DFT results

crystal & system & functional & remark & unrelaxed removal energy of neutral F (all atoms fixed) [eV] \\
\hline
fluorine-modified silicon (100) (starting surface: clean, p(2×2) asymmetric dimers, amount added: 5.1 atoms/nm²) & recoil ejection of F from the surface, kick along the outward normal to the F atom, which has 1 F-Si bond to the surface and is outermost, 1.18 nm² cell at 0 K & r2SCAN+rVV10 on r2SCAN geometries & the same calculation in r2SCAN missed its lab check on differences between elements' cohesive energies & 5.76 \\